At the r2SCAN meta-GGA level, V3W (space group Fm-3m) shows a bulk resistivity at room temperature of 14.5 μΩ·cm.
At the r2SCAN meta-GGA level, TaRhRu₂ (space group I4̄m2, No. 119) shows a bulk resistivity at room temperature of 20.0 μΩ·cm.